Computed values

Q: What does r2SCAN+rVV10 give for a single Ni adatom at an A step (with a square microfacet) of Al(111) (remark: this method missed its lab check on metal adatoms; one such structure, met by chance)?
A: The ΔE_ads relative to the free atom, after incorporation into or rearrangement of the surface is -5.297 eV.